First-principles data

## amorphous AlF3 (a-AlF3), ligand transfer F* + AlH(CH3)2 → H* + AlF(CH3)2, which hands H to a top Al atom (originally bonded to 5 F), 1.39 nm² supercell
r²SCAN+rVV10 results
remark: one site of one small amorphous model
length of the new H-Al bond in the product: 1.55 Å